Calculated properties

| Crystal | Symmetry | Theory | Result | expt. |
|---|---|---|---|---|
| cubic CdS | No. 216 | DFT-r2SCAN | temperature coefficient of the band gap at 300 K -0.47 meV/K; band gap ZPR -96 meV; band gap renormalization at 300 K -196 meV; thermal shift of the energy gap on going from 0 to 300 K -100 meV; mean optical dielectric constant 5.50 | electronic permittivity 5.27 (zincblende) |
| Pt4SeS3 | No. 115 | DFT-r2SCAN | temperature coefficient of the band gap at 300 K -0.24 meV/K; band gap ZPR -41 meV; band gap renormalization at 300 K -92 meV; thermal shift of the energy gap on going from 0 to 300 K -51 meV; mean optical dielectric constant 13.20 | - |
| YScO3 | No. 62 | DFT-r2SCAN | lattice dilation term of the bandgap temperature coefficient at 300 K -0.11 meV/K; lattice expansion contribution to the zero-point renormalization of the band gap -22 meV; band gap shift at 300 K due to zero-point and thermal lattice expansion -44 meV | - |
| half-Heusler ScNiSb | - | DFT-r2SCAN | lattice dilation term of the bandgap temperature coefficient at 300 K -0.01 meV/K; lattice expansion contribution to the zero-point renormalization of the band gap -2 meV; band gap shift at 300 K due to zero-point and thermal lattice expansion -5 meV | - |
| CuGaSiSe4 | No. 82 | DFT-r2SCAN | constant-volume temperature coefficient of the bandgap at 300 K -0.51 meV/K; constant-volume zero-point band-gap renormalisation -75 meV; vibrational correction to the static bandgap at 300 K without lattice expansion -186 meV | - |
| Zn2SnSiAs4 | No. 82 | DFT-r2SCAN | lattice dilation term of the bandgap temperature coefficient at 300 K -0.11 meV/K; lattice expansion contribution to the zero-point renormalization of the band gap -25 meV; band gap shift at 300 K due to zero-point and thermal lattice expansion -42 meV | - |
| orthorhombic Ba2SiO4 | - | DFT-r2SCAN | constant-volume temperature coefficient of the bandgap at 300 K -1.10 meV/K; constant-volume zero-point band-gap renormalisation -517 meV; vibrational correction to the static bandgap at 300 K without lattice expansion -720 meV | - |
| high-pressure clinoenstatite (MgSiO3) | C2/c | DFT-r2SCAN | constant-volume temperature coefficient of the bandgap at 300 K -0.75 meV/K; constant-volume zero-point band-gap renormalisation -739 meV; vibrational correction to the static bandgap at 300 K without lattice expansion -843 meV | - |
| antifluorite Na2Se | Fm-3m | DFT-r2SCAN | lattice dilation term of the bandgap temperature coefficient at 300 K -0.26 meV/K; lattice expansion contribution to the zero-point renormalization of the band gap -29 meV; band gap shift at 300 K due to zero-point and thermal lattice expansion -87 meV | - |
| Hf3ZrO8 | No. 1 | DFT-r2SCAN | constant-volume temperature coefficient of the bandgap at 300 K -0.66 meV/K; constant-volume zero-point band-gap renormalisation -510 meV; vibrational correction to the static bandgap at 300 K without lattice expansion -611 meV | - |
| BaSi4O9 | P-6c2 | DFT-r2SCAN | temperature coefficient of the band gap at 300 K -0.82 meV/K; band gap ZPR -654 meV; band gap renormalization at 300 K -799 meV; thermal shift of the energy gap on going from 0 to 300 K -145 meV; mean optical dielectric constant 2.80 | - |
| Ba2MgB2S6 | C2/m | DFT-r2SCAN | constant-volume temperature coefficient of the bandgap at 300 K -0.52 meV/K; constant-volume zero-point band-gap renormalisation -206 meV; vibrational correction to the static bandgap at 300 K without lattice expansion -305 meV | - |
| MgCdSn2As4 | No. 82 | DFT-r2SCAN | temperature coefficient of the band gap at 300 K -0.32 meV/K; band gap ZPR -46 meV; band gap renormalization at 300 K -115 meV; thermal shift of the energy gap on going from 0 to 300 K -69 meV; mean optical dielectric constant 11.50 | - |
| corundum-type Ga2O3 | - | DFT-r2SCAN | lattice dilation term of the bandgap temperature coefficient at 300 K -0.24 meV/K; lattice expansion contribution to the zero-point renormalization of the band gap -88 meV; band gap shift at 300 K due to zero-point and thermal lattice expansion -127 meV | - |
| InAlSb2 | No. 115 | DFT-r2SCAN | constant-volume temperature coefficient of the bandgap at 300 K -0.31 meV/K; constant-volume zero-point band-gap renormalisation -30 meV; vibrational correction to the static bandgap at 300 K without lattice expansion -105 meV | - |
| Ba3Te2Se | No. 164 | DFT-r2SCAN | temperature coefficient of the band gap at 300 K -0.29 meV/K; band gap ZPR -75 meV; band gap renormalization at 300 K -135 meV; thermal shift of the energy gap on going from 0 to 300 K -60 meV; mean optical dielectric constant 5.20 | - |
| olivine-type Mg2SiSe4 | - | DFT-r2SCAN | constant-volume temperature coefficient of the bandgap at 300 K -0.53 meV/K; constant-volume zero-point band-gap renormalisation -144 meV; vibrational correction to the static bandgap at 300 K without lattice expansion -241 meV | - |
| Sr2MgGe2O7 melilite | - | DFT-r2SCAN | constant-volume temperature coefficient of the bandgap at 300 K -1.28 meV/K; constant-volume zero-point band-gap renormalisation -712 meV; vibrational correction to the static bandgap at 300 K without lattice expansion -957 meV | - |
| MgTa2O6 | No. 136 | DFT-r2SCAN | constant-volume temperature coefficient of the bandgap at 300 K -0.20 meV/K; constant-volume zero-point band-gap renormalisation -484 meV; vibrational correction to the static bandgap at 300 K without lattice expansion -500 meV | - |
| Mg2FeH6 | No. 225 | DFT-r2SCAN | constant-volume temperature coefficient of the bandgap at 300 K -0.53 meV/K; constant-volume zero-point band-gap renormalisation -484 meV; vibrational correction to the static bandgap at 300 K without lattice expansion -562 meV | - |
| calcite-type AlBO3 | No. 167 | DFT-r2SCAN | temperature coefficient of the band gap at 300 K -0.48 meV/K; band gap ZPR -779 meV; band gap renormalization at 300 K -834 meV; thermal shift of the energy gap on going from 0 to 300 K -55 meV; mean optical dielectric constant 3.00 | - |
| rhombohedral B4C | R-3m | DFT-r2SCAN | constant-volume temperature coefficient of the bandgap at 300 K -0.17 meV/K; constant-volume zero-point band-gap renormalisation -249 meV; vibrational correction to the static bandgap at 300 K without lattice expansion -267 meV | - |
| AgCd2InS4 | I-42m | DFT-r2SCAN | constant-volume temperature coefficient of the bandgap at 300 K -0.23 meV/K; constant-volume zero-point band-gap renormalisation -74 meV; vibrational correction to the static bandgap at 300 K without lattice expansion -114 meV | - |
| ZnTiO3 | No. 36 | DFT-r2SCAN | temperature coefficient of the band gap at 300 K -0.88 meV/K; band gap ZPR -619 meV; band gap renormalization at 300 K -772 meV; thermal shift of the energy gap on going from 0 to 300 K -153 meV; mean optical dielectric constant 5.50 | - |
| Mg2CdSeS2 | Cmc21 | DFT-r2SCAN | lattice dilation term of the bandgap temperature coefficient at 300 K -0.05 meV/K; lattice expansion contribution to the zero-point renormalization of the band gap -20 meV; band gap shift at 300 K due to zero-point and thermal lattice expansion -24 meV | - |
| CuPt-ordered InGaP2 | R3m | DFT-r2SCAN | constant-volume temperature coefficient of the bandgap at 300 K -0.28 meV/K; constant-volume zero-point band-gap renormalisation -49 meV; vibrational correction to the static bandgap at 300 K without lattice expansion -108 meV | - |
| Be2SnSiP4 | No. 82 | DFT-r2SCAN | temperature coefficient of the band gap at 300 K -0.26 meV/K; band gap ZPR -75 meV; band gap renormalization at 300 K -122 meV; thermal shift of the energy gap on going from 0 to 300 K -47 meV; mean optical dielectric constant 9.30 | - |
| wurtzite BeO | P63mc | DFT-r2SCAN | temperature coefficient of the band gap at 300 K -0.58 meV/K; band gap ZPR -934 meV; band gap renormalization at 300 K -1001 meV; thermal shift of the energy gap on going from 0 to 300 K -67 meV; mean optical dielectric constant 2.90 | electronic permittivity 2.95 (square of refractive index) |
| HfZrO4 | No. 4 | DFT-r2SCAN | lattice dilation term of the bandgap temperature coefficient at 300 K -0.04 meV/K; lattice expansion contribution to the zero-point renormalization of the band gap -17 meV; band gap shift at 300 K due to zero-point and thermal lattice expansion -23 meV | - |
| ottemannite Sn2S3 | No. 62 | DFT-r2SCAN | constant-volume temperature coefficient of the bandgap at 300 K -0.48 meV/K; constant-volume zero-point band-gap renormalisation -130 meV; vibrational correction to the static bandgap at 300 K without lattice expansion -226 meV | - |
| Al5C3N | No. 194 | DFT-r2SCAN | lattice dilation term of the bandgap temperature coefficient at 300 K -0.01 meV/K; lattice expansion contribution to the zero-point renormalization of the band gap 0.00 meV; band gap shift at 300 K due to zero-point and thermal lattice expansion -3 meV | - |
| Li2HfF6 | P-31m | DFT-r2SCAN | temperature coefficient of the band gap at 300 K -2.17 meV/K; band gap ZPR -1407 meV; band gap renormalization at 300 K -1737 meV; thermal shift of the energy gap on going from 0 to 300 K -330 meV; mean optical dielectric constant 2.20 | - |